Calculations on oxygen vacancy near the a-HfO₂/a-InGaZnO₄ interface (interface 2, depth 0.1 Å into a-InGaZnO₄, CN(Hf) = 2, CN(In) = 1, CN(Zn) = 1, Fermi energy at the a-InGaZnO₄ VBM, molecular O₂ as reference) with HISS (remark: one site in one model; not checked against measurements) yield a formation energy, charge state 0 of 5.75 eV.
With HISS, we obtain for oxygen vacancy in amorphous gallium–zinc oxide (Ga:Zn atomic ratio 1:1) (mean over sites, E_F = E_CBM, vs. ½O₂) (remark: a learned potential made the glass; not checked against measurements) a formation energy of the defect in the +2 charge state of 5.66 eV and a formation energy of the defect in the 0 charge state of 4.20 eV.
Calculations on O-site N in amorphous Ga-Zn mixed oxide ([Ga]:[Zn] = 2:1) (O site originally coordinated by two Ga (1.83, 1.94 Å) and one Zn (2.09 Å), Fermi level at the CBM, referenced to ½N₂ and ½O₂) with DFT-r2SCAN (remark: a learned potential made the glass; not checked against measurements, and a related check on crystals missed; one site in one model; includes a lasting rearrangement of the glass) yield a formation energy of the defect in the +1 charge state of 6.28 eV.
With HISS, we obtain for interstitial H near the a-Al₂O₃/a-In₃GaZn₂O₈ interface (depth of 3.3 Å in amorphous In₃GaZn₂O₈ from interface 2, 1 O neighbor(s) in charge state +1, 1 In and 1 Zn neighbor(s) in charge state -1, E_F = E_VBM of a-In₃GaZn₂O₈, referenced to molecular H₂) (remark: one site in one model; not checked against measurements) a formation energy, charge state +1 of -3.22 eV and a formation energy, charge state -1 of 3.26 eV.
Calculations on N on O's site in amorphous In-Ga-Zn oxide (In:Ga:Zn = 1:1:2) (at an O site originally bonded to Ga at 1.86 Å, Ga at 1.88 Å, Zn at 1.99 Å, Fermi level at the conduction band minimum, against ½N2 and ½O2) with DD-PBE0 (remark: a learned potential made the glass; not checked against measurements, and a related check on crystals missed; one site in one model) yield a formation energy of the defect in the -1 charge state of 3.32 eV.
Calculations on adsorbed Al atom on Ru(101̄5) with optB88-vdW//rev-vdW-DF2 (remark: the same calculation in rev-vdW-DF2 missed its lab check) yield a formation energy, Al(s) reference of -1.89 eV.
Calculations on adsorbed CH₂CHC(O)CHCHCHC on Rh(111) with optB88-vdW//rev-vdW-DF2 (remark: the same calculation in rev-vdW-DF2 missed its lab check) yield a formation energy w.r.t. CH₄(g) + H₂O(g) + H₂(g) of 6.36 eV.
Calculations on HCO* on Si-terminated t-MoSi₂(112) with r2SCAN+rVV10//rev-vdW-DF2 (remark: the same calculation in rev-vdW-DF2 missed its lab check) yield a formation energy w.r.t. CH₄(g) + H₂O(g) + H₂(g) of 1.44 eV.
Calculations on interstitial Cl in amorphous InGaZnO4 of low density (5.53 g/cm³) (at a site where it rests at charge -1 as a chloride ion, with Cl bonded to Zn at 2.30 Å, Zn at 2.51 Å, In at 2.77 Å, Fermi level at the conduction band minimum, against ½Cl2) with HSE06 (relaxed in HSE06) (remark: a learned potential made the glass; not checked against measurements; one site in one model) yield a formation energy of the defect in the -1 charge state of -0.49 eV.
With DD-PBE0, we obtain for the H2O/2OH defect from one additional water molecule in amorphous In-Ga-Zn-O (cation composition 5:1:3) (at a site beside a void where it rests at charge 0 as two hydroxyls, with O bonded to In at 2.15 Å, In at 2.31 Å, and O bonded to Zn at 2.25 Å, In at 2.35 Å, In at 2.42 Å, Fermi level at the conduction band minimum, against water vapour) (remark: a learned potential made the glass; not checked against measurements, and a related check on crystals missed; without dispersion; one site in one model; includes a lasting rearrangement of the glass) a formation energy of the defect in the 0 charge state of -1.07 eV.
With HISS, we obtain for O-site F in amorphous Ga-Zn mixed oxide ([Ga]:[Zn] = 1:5) (E_F at CBM, vs. ½F₂ and ½O₂, original O-site coordination: 1 Ga (1.82 Å) + 3 Zn (1.94, 2.07, 2.11 Å)) (remark: a learned potential made the glass; not checked against measurements; one site in one model; the ion has left its site, so it's more like an interstitial near a neutral vacancy) a formation energy of the defect in the -1 charge state of 0.33 eV.
Calculations on interstitial C near the interfaces of SiO₂ on 4H-SiC(0001) and (000-1) (2.1 Å into the amorphous SiO2 from interface 1, the Si face, (0001), of 4H-SiC against SiO2, bonded to 1 O at charge +2, bonded to 1 H + 1 O + 1 Si at charge -1, Fermi level at the VBM of 4H-SiC, against graphite) with DFT-HSE06 (remark: one site in one model; the defect moves or rebonds away from this site; its depth differs with its charge; not checked against measurements) yield a formation energy, charge state +2 of 0.92 eV.
With DD-PBE0, we obtain for O-site F in amorphous In-Ga mixed oxide ([In]:[Ga] = 1:1) (O site originally coordinated by two Ga (1.84, 1.86 Å) and one In (2.08 Å), Fermi level at the CBM, referenced to ½F₂ and ½O₂) (remark: a learned potential made the glass; not checked against measurements; one site in one model; includes a lasting rearrangement of the glass) a formation energy of the defect in the -1 charge state of 1.31 eV.
With rev-vdW-DF2, we obtain for Ir(cyclo[CCHCHCHCH])(CH2CHCHCH2) adsorbed on Ir(111) (remark: this method missed its lab check) a formation energy relative to Ir(s), CH₄(g) and H₂(g) of 7.76 eV.
Calculations on CH₃N on the Ni/Si-terminated (111) surface of NiSi with r2SCAN+rVV10//rev-vdW-DF2 (remark: the same calculation in rev-vdW-DF2 missed its lab check) yield a formation energy w.r.t. CH₄(g) + NH₃(g) + H₂(g) of 0.15 eV.
With optB88-vdW//rev-vdW-DF2, we obtain for cyclo[CH(SiI)CHCHCHCH] adsorbed on Si-terminated TiSi(210) (axes b < c < a) (remark: the same calculation in rev-vdW-DF2 missed its lab check) a formation energy ΔE_f with respect to gaseous HI, SiH₄, CH₄ and H₂ of 3.46 eV.
Calculations on F at an interstitial site in amorphous In-Ga-Zn oxide (In:Ga:Zn = 2:1:1 at. ratio) (fluoride bridging three In atoms when the charge is -1, In–F bonds 2.26 Å, 2.44 Å and 2.47 Å long, E_F at the conduction band bottom, F chemical potential taken from ½F₂) with DD-PBE0 (remark: a learned potential made the glass; not checked against measurements; one site in one model) yield a formation energy of the defect in the -1 charge state of -3.24 eV.
With DFT-HSE06, we obtain for interstitial F in non-crystalline In-Zn oxide of metal ratio In:Zn = 1:3 (site occupied as fluoride at defect charge -1, F lying 2.05 and 2.05 Å from two Zn cations and 2.19 Å from one In, electron chemical potential at the CBM, ½F₂ reference state) (remark: a learned potential made the glass; not checked against measurements; one site in one model) a formation energy of the defect in the -1 charge state of -2.54 eV.
Calculations on O at an interstitial site in amorphous In-Ga-Zn oxide (In:Ga:Zn = 3:1:1 at. ratio) (site giving a peroxo group in the 0 state, bound through one O to two In at 2.19 and 2.25 Å and through the other to Zn at 2.05 Å and In at 2.23 Å, E_F at the CB edge, μ_O taken from ½O₂) with HISS (remark: a learned potential made the glass; not checked against measurements, and a related check on crystals missed; one site in one model) yield a formation energy of the defect in the 0 charge state of 0.73 eV.
With HISS, we obtain for an O vacancy near the interface of SiO2 on the polar faces of GaN (5.8 Å into the amorphous SiO2 from interface 1, the Ga face, (0001), of GaN against SiO2, at a site bonded to 2 Si, Fermi level at the VBM of GaN, against O2 molecules) (remark: one site in one model; not converged with the cell's size; not checked against measurements) a formation energy, charge state +2 of 0.92 eV.
With r2SCAN+rVV10//rev-vdW-DF2, we obtain for CHCHCHCHCHC* on Si-terminated TiSi₂(021) (C49 phase, cell with a < c < b) (remark: the same calculation in rev-vdW-DF2 missed its lab check) a ΔE_form (ref. CH₄(g) and H₂(g)) of 7.02 eV.
With r2SCAN+rVV10//rev-vdW-DF2, we obtain for MoF/Mo₅Si₃(110) (Si-terminated) (remark: the same calculation in rev-vdW-DF2 missed its lab check) a formation energy relative to Mo(s), HF(g) and H₂(g) of -0.50 eV.
Calculations on a peroxide-type STH defect (q = +2) in a-InGaZnO (In/Ga/Zn = 4/1/1) (on atoms within a few Å of an O site at the top of the valence band, originally bonded to Ga at 1.83 Å, Zn at 1.94 Å, Zn at 2.10 Å, In at 2.17 Å, Fermi level at the conduction band minimum, against the perfect film) with HISS (remark: a learned potential made the glass; not checked against measurements, and a related check on crystals missed; one site in one model) yield a formation energy of the defect in the +2 charge state of 3.57 eV.
Calculations on Ru(acac)(CO) adsorbed on Al-terminated RuAl(100) (acac: acetylacetonate) with r2SCAN+rVV10//rev-vdW-DF2 (remark: the same calculation in rev-vdW-DF2 missed its lab check) yield an E_f (vs. Ru(s), CH₄(g), H₂O(g), H₂(g)) of 5.35 eV.
With r2SCAN+rVV10//rev-vdW-DF2, we obtain for adsorbed SiCl on Mo(111) (remark: the same calculation in rev-vdW-DF2 missed its lab check) a formation energy w.r.t. SiH₄(g) + HCl(g) + H₂(g) of -2.91 eV.
With r2SCAN+rVV10//rev-vdW-DF2, we obtain for SiCH₃/NiSi₂(111) (Si-terminated) (remark: the same calculation in rev-vdW-DF2 missed its lab check) a formation energy w.r.t. CH₄(g) + SiH₄(g) + H₂(g) of 0.14 eV.
With DFT-HSE06, we obtain for interstitial H near the interface of Al2O3 on As-terminated In0.5Ga0.5As(001) (0.3 Å into the amorphous Al2O3 from interface 2, the lower As-terminated (001) face of In0.5Ga0.5As against Al2O3, bonded to 1 O at charge +1, bonded to 2 Al at charge -1, Fermi level at the VBM of In0.5Ga0.5As, against H2 molecules) (remark: one site in one model; includes a wider rearrangement of the stack; not checked against measurements) a formation energy, charge state +1 of 0.05 eV.
Calculations on COH on the Co/Si-terminated (110) surface of CoSi₂ with optB88-vdW//rev-vdW-DF2 (remark: the same calculation in rev-vdW-DF2 missed its lab check) yield a formation energy w.r.t. CH₄(g) + H₂O(g) + H₂(g) of 2.05 eV.
Calculations on substitutional F at the O site in amorphous In₂O₃ (n-type limit (E_F at the CBM), ½F₂ and ½O₂ reservoirs, O site with pre-defect bonds to In of 2.15, 2.17, 2.20 and 2.33 Å) with DFT-r2SCAN (remark: a learned potential made the glass; not checked against measurements; one site in one model) yield a formation energy of the defect in the +1 charge state of -1.29 eV.
With rev-vdW-DF2, we obtain for CH₃N(CH)CH₂CH₂N(CH₃)CH₃ on the Al/Co-terminated (110) surface of CoAl (remark: this method missed its lab check; some starts fell apart, so it may be short-lived) a formation energy w.r.t. CH₄(g) + NH₃(g) + H₂(g) of 4.97 eV.
Calculations on O-site N in amorphous In-Zn mixed oxide ([In]:[Zn] = 1:5) (substituting for O that had Zn neighbors at 2.02, 2.04 and 2.05 Å and one In at 2.30 Å, Fermi energy at the conduction band edge, with respect to ½N₂ and ½O₂) with DFT-r2SCAN (remark: a learned potential made the glass; not checked against measurements, and a related check on crystals missed; one site in one model) yield a formation energy of the defect in the +1 charge state of 4.72 eV and a formation energy of the defect in the -1 charge state of 4.00 eV.
With optB88-vdW//rev-vdW-DF2, we obtain for adsorbed CH₂CNHC on Co(0001) (remark: the same calculation in rev-vdW-DF2 missed its lab check) a formation energy w.r.t. CH₄(g) + NH₃(g) + H₂(g) of 4.23 eV.